Calculated properties

According to r2SCAN, against HSE06's band edges, interstitial copper in barium scandium oxide Ba3Sc4O9 (R-3m, #166) has a defect's donor level, below the conduction-band bottom of 1.00 eV, a defect's acceptor level, above the valence-band top of 3.95 eV and a defect's deepest level, from the nearer band edge of 1.82 eV.
According to HSE06+D3, Bi2GeTe4 (R-3m) has a calculated least direct gap of 0.77 eV, a calculated band gap with spin-orbit coupling of 0.06 eV, a density of 7.82 g/cm³ and an energy above competing phases of 6 meV/atom. When Bi2GeTe4 (R-3m) is measured, the band gap is 0.2 eV (0 K), the band gap is 0.23 eV and the density is 7.54 g/cm³ (hexagonal).
At the r2SCAN+rVV10 level, the (001) surface of K2TeSe3 (P21/c, #14) shows a surface energy of 0.20 J/m2.
According to r2SCAN+rVV10, K3GdBr3Cl3 (P21, #4) (remark: the magnetic order is undecided) has a magnetic moment of 0.70 μB/atom.
According to r²SCAN, Ta6RhAu (Pm-3) has a density of 16.62 g/cm³, an energy above competing phases of 27 meV/atom, a cohesive energy of 7.29 eV/atom and a states at Fermi level of 0.79 per eV per atom.
According to r²SCAN, the yttrium tin sulfide Y4SnS2 (Cmcm, #63) has a volume of 25.1 Å³/atom.
According to r²SCAN, La3IrPt intermetallic (C2/m, #12) has a magnetic moment of 0.00 μB/atom.
According to r2SCAN+rVV10, the cesium zinc indium selenide CsZnInSe3 (Cmcm, #63) (elements: metals) has an energy of the cheapest swap of two unlike atoms of 0.67 eV.
According to r²SCAN, the (02-21) surface of ScZrMnCo3 intermetallic (R3m, #160) has a surface energy of 2.17 J/m2.
At the r2SCAN+rVV10 level, CaAs2O6 (P-31m, #162) shows a formation energy of -2.00 eV/atom.
According to r2SCAN+rVV10, Hg4BeTe5 (I-4) has a magnetic moment of 0.00 μB/atom.
According to r²SCAN, the (41-50) surface of Na4(O2)3 (Cc, #9) (remark: perhaps lowered by a distortion) has a surface energy of 0.46 J/m2.
At the r²SCAN level, the silver indium gallium sulfide Ag2InGaS4 (I-4, #82) shows a shear modulus of 17 GPa and a Young's modulus of 48 GPa.
According to r²SCAN, the vanadium gallium hydride V3GaH3 (Pm-3n, #223) has a magnetic moment of 0.00 μB/atom.
According to r2SCAN+rVV10, Ca3TeO6 (R-3) has an electrons' distance to the next band at their edge of 0.95 eV, a holes' least distance to the next band, among the states near their edge of 0.02 eV, a hole mass in the lightest direction of 3.59 mₑ, a hole mass in the heaviest direction of 4.99 mₑ, a distance from the holes' edge to the other spin's of 0.00 eV and a holes' distance to the next band at their edge of 0.16 eV.
According to r²SCAN, the (311) surface of cuprokalininite (copper thiochromite) has a surface energy of 0.85 J/m2.
According to r2SCAN+rVV10, the rubidium lanthanum silver antimonide RbLaAg2Sb2 (P-3m1, #164) has a volume of 30.2 Å³/atom.
At the r²SCAN level, cadmium diarsenate (C2/c, #15) shows a bulk modulus of 101 GPa.
At the r²SCAN level, Y2ReAl3 intermetallic (R-3m, #166) shows a bulk modulus of 112 GPa.
At the HSE06 level, Cd2GeS4 (I-42m, #121) shows a calculated least direct gap of 3.16 eV and a calculated band gap with spin-orbit coupling of 3.03 eV.
At the r2SCAN+rVV10 level, the bismuth indium telluride BiIn2Te3 (Immm, #71) shows an elongation of the equilibrium shape of 1.06, a flatness of the equilibrium shape of 1.04, a mean surface energy of the equilibrium shape of 0.385 J/m², a formation energy of a 5 nm particle of -0.214 eV per atom and a sphericity of the equilibrium shape of 0.95.
At the r2SCAN+rVV10 level, the cadmium tin arsenide CdSn2As2 (I41/amd, #141) (elements: metals) shows an energy of the cheapest swap of two unlike atoms of 0.34 eV.
At the r²SCAN level, La3Ga8 intermetallic (Immm, #71) shows a shear modulus of 49 GPa and a Young's modulus of 121 GPa.
According to r²SCAN, Nb2Mn3Al intermetallic (P63/mmc, #194) has a density of 7.07 g/cm³, an energy above competing phases of -16 meV/atom, a cohesive energy of 4.55 eV/atom and a states at Fermi level of 0.57 per eV per atom.